formula, space group, system, method, remark, result
wurtzite ZnSe (10-10), -, t_film = 13.8 Å, DFT-PBEsol, -, mean nearest-neighbour distance 2.402 Å; distance between the top and bottom atomic planes of the slab 11.89 Å; shortest nearest-neighbor distance 2.323 Å
TiAlC2, R-3m, "neutral Ti-on-Al antisite, 28-atom cell, from the pure elements", PET-OMat-S (machine-learned potential), -, formation energy E_f -2.8 eV
rhombohedral ScSbSeTe2, R3m, "neutral antisite antimony on the tellurium sublattice (next to 3 Sb), -1% biaxial strain in the (0001) plane of the ordered structure, 35-atom supercell, referenced to the pure elements", DFT (r2SCAN), doubtful: it includes the strain energy of another functional's geometry, formation energy E_f 0.1 eV
HfTaNbC3, Imm2, "neutral Nb-on-Hf antisite, 30-atom cell, from the pure elements", r2SCAN+D3(BJ)+SOC, doubtful: it includes the strain energy of another functional's geometry, formation energy E_f 1.1 eV
monoclinic InGaAl2Sb2As2, Pm, -, DFT-PBEsol, -, crystal density 4.831 g/cm^3; mean nearest-neighbour distance 2.551 Å; unit-cell parameter a 7.341 Å; unit cell dimension b 4.266 Å; lattice parameter c 7.356 Å; interaxial angle β in the conventional cell 109.5 deg
monoclinic BiInSb4Te9, Cm, "2D sheet, 1-layer slab", PET-MAD-S 1.6+D3(BJ) (machine-learned potential), -, cleaving energy 0.4 J m-2
tetragonal Ti3CN2 (001), I4/mmm, t_film = 19.1 Å, DFT (LDA), doubtful: it includes the strain energy of another functional's geometry, γ_surf 1.6 J m-2
L10 NiCu, P4/mmm, "(110) surface, 3.5 Å film", WC, -, net spin moment 0.3 μB/atom
cubic BaSrSbVO6, F-43m, -, PBE+U, doubtful: it includes the strain energy of another functional's geometry, energy relative to the composition-weighted average of Ba2SbVO6 and Sr2SbVO6 in their Fm-3m forms 5.817 meV atom⁻¹
cubic Mo7W, Im-3m, "neutral molybdenum vacancy (next to 8 Mo), cell size N_atoms = 32", DFT-PBEsol, -, N(E) within ~0.4 eV of EF 0.656 states/eV per atom
Li2Fe2PAs, Cmm2, "neutral Fe-on-Li antisite (next to 1 As, 4 Fe and 4 P), under +1% of biaxial strain in the (110) plane, 24-atom cell", DFT-PBEsol, -, mean outward relaxation of the nearest neighbours around the defect -0.018 Å; maximum host-atom displacement 0.070 Å
IrNi2Au, Pmmm, -, PET-OMat-S (machine-learned potential), -, arithmetic mean of the Voigt and Reuss shear moduli 77.26 GPa; Young's modulus (Voigt–Reuss–Hill average) 204.4 GPa; Poisson's ratio (Hill) 0.323; longitudinal sound speed in the polycrystalline material 4.361 km/s; transverse sound velocity vt of the polycrystalline aggregate 2.230 km/s; Debye temperature from elastic wave velocities 312.1 K
tetragonal Sr2HfSnO6 (100), I4/m, t_film = 11.4 Å, DFT-PBE, doubtful: it includes the strain energy of another functional's geometry, γ_surf 1.2 J m-2
rhombohedral Sc2BiAlO6, R3, "neutral scandium vacancy (site 1 of 2), cell size N_atoms = 40", DFT-PBE, -, total spin moment per cell 0.999 μ_B; highest spin moment of any atom 0.061 μ_B
tetragonal Zr2Ir, I4/mcm, "neutral antisite zirconium on the iridium sublattice, Zr-rich environment, 24 atoms per supercell", DFT (LDA), doubtful: it includes the strain energy of another functional's geometry, formation energy E_f 0.7 eV
cubic LiAg2Ge, Fm-3m, -, DFT (LDA), doubtful: it includes the strain energy of another functional's geometry, formation energy -0.2 eV/atom